formula	symmetry	system	functional	result
scandium niobate	I4<sub>1</sub>/a	-	MACE-MPA-0 (machine-learned potential)	minimum optical phonon frequency ω<sub>min</sub> at the Γ point (imaginary modes negative) 51.81 1/cm
SnInPSe	P3m1	on the lattice of SnInAsSe	r²SCAN+rVV10	theoretical direct gap E<sub>g</sub>,dir 0.261 eV
ordered Ga<sub>0.75</sub>Al<sub>0.25</sub>Sb	P-4m2	-	PBEsol	minimum optical phonon frequency ω<sub>min</sub> at the Γ point (imaginary modes negative) 48.14 1/cm; isotropic average of the lattice thermal conductivity tensor at room temperature 28.59 W m-1 K-1; phonon thermal conductivity κ<sub>ph</sub> in the plane normal to c at room temperature 28.52 W m-1 K-1; mean κ<sub>lat</sub> of the monoisotopic crystal at room temperature 29.21 W m-1 K-1
La2 Rh1	R-3m	-	r²SCAN	density of states within about 0.2 eV of the Fermi energy 1.044 states/eV per atom; mean Fermi velocity ⟨v<sub>F</sub>⟩ 3.598 10⁵ m/s; orientationally averaged unscreened plasma frequency 3.903 eV; ħω_p,ab 4.113 eV; intraband plasma energy for polarisation parallel to the c axis 3.445 eV; ⟨ρλ⟩ (orientational average) 13.68 10⁻¹⁶ Ω m²
Al2 Cu3 Ni1	P-3m1	-	vdW-DF-cx	minimum optical phonon frequency ω<sub>min</sub> at the Γ point (imaginary modes negative) 67.02 1/cm
Ca1 Cs2 Se2	Ibam	-	r²SCAN	low-frequency dielectric constant 8.6
Nb2 Ta4 V1	Cmmm	-	r²SCAN	density of states within about 0.4 eV of the Fermi energy 0.916 states/eV per atom; highest phonon frequency at q = 0 for the cell used in the calculation 332.1 1/cm; formation energy referenced to the P6/mmm phases of Ta<sub>4</sub>V<sub>3</sub> and Ta<sub>4</sub>Nb<sub>3</sub> 4.190 meV per atom
In5AlP2As4	R3	-	HSE06	crystallographic density D<sub>x</sub> 5.030 g cm⁻³; ⟨d<sub>NN</sub>⟩ 2.523 angstrom; unit-cell edge length a 7.291 angstrom; unit-cell edge length c 20.71 angstrom; average distance from In to its 4 nearest neighbors 2.609 angstrom